Computed values

[r²SCAN] Mg2Rh3Al5 in C2/c: mean Bader basin volume (Mg) = 5.9 Å³, mean Bader basin volume (Rh) = 31.0 Å³, mean Bader basin volume (Al) = 9.9 Å³
[r²SCAN] SrAg2Au4 in I4/mmm, no. 139: mean Bader basin volume (Sr) = 17.4 Å³, mean Bader basin volume (Ag) = 17.2 Å³, mean Bader basin volume (Au) = 22.6 Å³
[r²SCAN] Cs2Cd(SeO3)2 in R-3m, no. 166: mean Bader basin volume (Cs) = 31.9 Å³, mean Bader basin volume (Cd) = 14.9 Å³, mean Bader basin volume (Se) = 15.1 Å³, mean Bader basin volume (O) = 16.1 Å³
[r²SCAN] BaAl(BO3)F2 in P63/m: mean Bader basin volume (Ba) = 22.7 Å³, mean Bader basin volume (Al) = 3.3 Å³, mean Bader basin volume (B) = 1.4 Å³, mean Bader basin volume (O) = 14.2 Å³, mean Bader basin volume (F) = 13.4 Å³